## tetragonal SrPbTi2O6 [P4/mmm]
WC results
calculated bandgap: 1.88 eV
measured: Pb0.5Sr0.5TiO3 (alloy): optical gap 3.55 eV (film)